First-principles data

Calculations on In substituting for Si (site 1 of 2) in kyanite (Al2SiO5) (P-1) (1 in 4) with DD-RSH-CAM (remark: doubtful) yield a calculated max. energy gap near EF of 5.179 eV. Experiment gives undoped Al2SiO5 (kyanite, P-1) a band gap of 9.4 eV (300 K, normal-incidence specular reflectance).
With DFT-LDA, we obtain for GdKS₂ (R3̄m) a magnetization M of 1.75 μB per atom.
Calculations on a neutral Hf vacancy (V_Hf) in HfAg₂Cs₂Se₄ (C222) (calculated in a cell of 36 atoms) with r²SCAN+D3(BJ)-ATM yield a net spin magnetic moment per cell of 2 μB and a largest atomic spin magnetic moment of 0.261 μB.
Calculations on OsNaKCl₆ (P312) with HSE (remark: doubtful) yield a calculated HOMO-LUMO gap of 1.486 eV.
Calculations on a nanosheet of MnMg₂I₆ (P3̄1m) (layer number N = 1) with SCAN+rVV10 yield a ΔEf of -1.23 eV atom⁻¹.
Calculations on Ir₅Sc₆Mg (Immm) with GGA-PBEsol yield a minimum optical phonon frequency ω_min at the Γ point (imaginary modes negative) of 83.01 cm^-1.
Calculations on Ru₃Mo₂Si₃Ge₂ (P2/m) with DFT-LDA yield a N(E) within ~0.4 eV of EF of 0.629 states/eV per atom.
Calculations on a neutral O vacancy (V_O) in BiLi₆KO₆ (R3̄m) (calculated in a cell of 28 atoms) with HSE yield a calculated max. energy gap near EF of 1.948 eV and a calculated HOMO-LUMO gap of 1.948 eV.
Calculations on Ni₄Sc₃Ge₂Si₂ (Immm) with MACE-MPA-0 (machine-learned potential) yield a ΔEf of -0.82 eV atom⁻¹.
With GGA-PBEsol, we obtain for Rh₆B₂Sn₃Bi₂ (P6̄2m) a N(E) within ~0.4 eV of EF of 0.427 states/eV per atom.
Calculations on F substituting for O (next to 1 Zn) in Sr2CoZnO2Se2 (Cm) (1 in 8) with LDA+U yield a calculated max. energy gap near EF of 1.280 eV and a calculated HOMO-LUMO gap of 0.000 eV.
Calculations on Pb substituting for Al in TiAuAl (I4mm) (1 in 9) with r²SCAN yield a cell parameter a of 2.960 Å, a lattice constant c of 11.36 Å, a mean distance between the dopant and its 12 nearest neighbours of 2.922 Å and a change in average atomic volume of 2.613 %.